First-principles data

orthorhombic MoPd6Ti (space group #25), neutral V_Mo, 32-atom cell by DFT (r2SCAN) → density of states within about 0.4 eV of the Fermi energy 0.620 states/eV per atom
La5Sn3Br (space group P63/mcm) by HSEsol → density of states within about 0.4 eV of the Fermi energy 0.661 states/eV per atom